Li3AlH6 (R-3) (+3% uniaxial strain along [0001], other dimensions held) was studied in DFT-PBEsol, where its conduction-band effective mass equals 0.61 m_0.
Cs₂LiGaCl₆ (R3̄m) was studied in DFT-PBE, where its conduction-band effective mass equals 0.81 m_0.